Calculated properties

According to r²SCAN+U, rhombohedral NiSbO3 in R-3 has an enthalpy of formation of -1.2 eV atom⁻¹.

At the r²SCAN+rVV10 level, orthorhombic NpPd2Sb in Pnma shows an enthalpy of formation of -0.7 eV atom⁻¹.

According to r²SCAN, tetragonal HfMnCoAl in P4/nmm has an enthalpy of formation of -0.4 eV atom⁻¹.

According to r²SCAN+rVV10, tetragonal Y2MnBBi in P4/mmm has an enthalpy of formation of -0.6 eV atom⁻¹.